DFT results

BiInS in C2/m / r²SCAN+rVV10 (remark: without LO-TO splitting) / highest Γ-point phonon frequency: 266 cm^-1